DFT results

AgPbSbSe3 (space group P3m1, no. 156), temperature: 600
functional: PET-MAD, anharmonic (SCPH), on a structure that the potential relaxed and DFT didn't
MLIP-based SCPH anharmonicity σ at T = 600 K excluding zero-point fluctuations: 0.58